{"formula": "tetragonal Ga7FeN", "sg": "I4mm", "xc": "GGA-PBEsol", "magnetic moment [μB per atom]": 0.27}
{"formula": "tetragonal Ba4PtPd2", "sg": "I-42d", "case": "neutral Pd antisite on the Pt site (Pd_Pt), 28-atom host supercell, chemical potentials taken from the elemental phases", "xc": "MACE-MPA-0 (machine-learned potential)", "formation energy [eV]": 0.49}
{"formula": "orthorhombic UO2Br", "sg": "Cmcm", "case": "atomically thin sheet, 2L", "xc": "LDA+U+SOC", "remark": "doubtful", "electron affinity [eV]": 5.90}
{"formula": "orthorhombic Fe2ZrO5", "sg": "Cmcm", "case": "neutral Zr antisite on the Fe site (Zr_Fe), 48-atom host supercell, chemical potentials taken from the elemental phases", "xc": "HSE", "remark": "doubtful: it includes the strain energy of another functional's geometry", "formation energy [eV]": -4.65}
{"formula": "tetragonal Hf3MnIr2", "sg": "P4/mmm", "case": "(110) face, 4.6 Å thin film", "xc": "HSE", "remark": "doubtful", "density of states within about 0.2 eV of the Fermi level [states/eV per atom]": 0.635, "spin polarisation near the Fermi level [%]": -10.68}
{"formula": "rhombohedral ScRh4Ga3", "sg": "R-3m", "case": "neutral Sc antisite on the Rh site (Sc_Rh) (14-fold site), 32-atom host supercell, chemical potentials taken from the elemental phases", "xc": "SCAN+rVV10", "remark": "doubtful: it includes the strain energy of another functional's geometry", "formation energy [eV]": 0.53}
{"formula": "ScHfAg", "sg": "Pnma", "case": "(001) surface, 6.0 Å film", "xc": "LDA", "density of states within about 0.2 eV of the Fermi level [states/eV per atom]": 2.092}
{"formula": "tetragonal MgCoNi2N", "sg": "P4/mmm", "case": "neutral vacancy on the N sublattice (V_N), 30-atom host supercell, chemical potentials taken from the elemental phases", "xc": "GGA-PBEsol", "formation energy [eV]": 1.03}
{"formula": "HfCoGe", "sg": "Pnma", "case": "(001) surface, 10.7 Å film", "xc": "vdW-DF-C09", "remark": "doubtful: it includes the strain energy of another functional's geometry", "surface energy [J/m²]": 2.96}
{"formula": "monoclinic HfSnPt2Se8", "sg": "C2/m", "case": "neutral vacancy on the Se sublattice (V_Se) (site 2 of 4), 24-atom simulation cell", "xc": "HSE", "density of states within about 0.4 eV of the Fermi level [states/eV per atom]": 0.101}
{"formula": "monoclinic NbW4S10", "sg": "Cm", "case": "neutral vacancy on the S sublattice (V_S) (site 3 of 10), 30-atom simulation cell", "xc": "HSE03+SOC", "density of states within about 0.4 eV of the Fermi level [states/eV per atom]": 0.186}
{"formula": "monoclinic Cs2Tl3Cl5", "sg": "C2/m", "case": "(100) face, 13.3 Å thin film", "xc": "GGA-PBEsol", "ionization energy [eV]": 5.11}
{"formula": "YLF (LiYF4)", "case": "(001) face, 8.0 Å thin film", "xc": "HISS", "calculated smallest direct gap [eV]": 10.07, "experimental value": "bulk LiYF4 (scheelite, I41/a): band gap 10.0 eV"}
{"formula": "SrS3", "case": "(100) surface slab, thickness of about 13 Å, with substitution of the outermost S by O", "xc": "r²SCAN", "remark": "doubtful: the cells may differ in a second way, such as a distortion that only some of them made, so their differences needn't come from the stated change", "electron affinity [eV]": 2.82}
{"formula": "triclinic Sr3AuSn3", "sg": "P-1", "case": "neutral vacancy on the Sr sublattice (V_Sr) (7-fold site), 28-atom simulation cell", "xc": "HSE", "density of states within about 0.4 eV of the Fermi level [states/eV per atom]": 0.321}
{"formula": "monoclinic Ac2Cu2O5", "sg": "C2/m", "case": "(001) face, 9.8 Å thin film", "xc": "r²SCAN", "calculated band gap [eV]": 0.00}